First-principles data

SnGe7 [Pmm2] / PBE / a-axis lattice constant: 4.147 Å / b: 13.64 Å / c: 7.184 Å / mass density: 5.126 g/cm^3 / average nearest-neighbor distance: 2.518 Å / shortest center-to-vertex distance in the Sn coordination polyhedron: 2.610 Å